Within r2SCAN meta-GGA, tetragonal AuRh2Zr (space group P4/mmm) is found to have a computed band gap of 0.00 eV.
Within HSE06 hybrid DFT, rhombohedral B2HfK2O6 (space group R-3m) is found to have a computed band gap of 5.81 eV.
Sb2AsS2 (space group C2/m) was studied in QSGW, where its computed band gap equals 0.89 eV.
Within HSE06 hybrid DFT, tetragonal GaLiMgS4Sr (space group I-4) is found to have a computed band gap of 4.35 eV.
Within B3LYP, Zn15SnO16 (space group Cm) (no spin) is found to have a computed band gap of 2.19 eV.
Within r2SCAN meta-GGA, Ba2Zn(PO4)2 (space group C2/m) is found to have a computed band gap of 4.16 eV.
Within r2SCAN meta-GGA, AgCd2AlSe4 (space group I-42m) is found to have a computed band gap of 1.30 eV.
cubic ordered SrHf0.75Ti0.25O3 (space group Im-3m) was studied in HSE06 hybrid DFT, where its computed band gap equals 4.51 eV.
Within rev-vdW-DF2, trigonal AuCs2Zn2 (space group P3m1) is found to have a computed band gap of 0.00 eV.
Within HSE06 hybrid DFT, HgCd2Se2S (space group Cmc21) is found to have a computed band gap of 1.15 eV.
double perovskite MgO6Pb2Te (space group Fm-3m) was studied in HSE06+D3, where its computed band gap equals 4.22 eV.
Within r2SCAN meta-GGA, monoclinic Ba2O21Ta6Te2 (space group C2/m) is found to have a computed band gap of 3.41 eV.